Calculated properties

* the third transition state in the aqueous cleavage of the Si-N bond of SiF3-NHSiH3 (a cluster model of silicon nitride) by NH2OH (by its O), 3 further explicit waters, etchant at 1 mol/L, associative path; at this point: Si-O forms: ωB97M-V/SMD//B3LYP-D4 Si-N WBO (bond to leaving group) 0.72, IAO-derived charge of the silicon center 1.92 e, leaving N atom charge (IAO) -1.19 e, Si-O Wiberg bond order (forming bond) 0.16
* the fifth intermediate in the aqueous cleavage of the Si-N bond of Si(NHSiH3)2F-NHSiH3 (a cluster model of silicon nitride) by water (helped by H2SO4), 3 further explicit waters, etchant at 1 mol/L, its parts already together, associative path; at this point: adduct: ωB97M-V/SMD//B3LYP-D4 Si-N WBO (bond to leaving group) 0.67, IAO-derived charge of the silicon center 1.77 e, leaving N atom charge (IAO) -1.19 e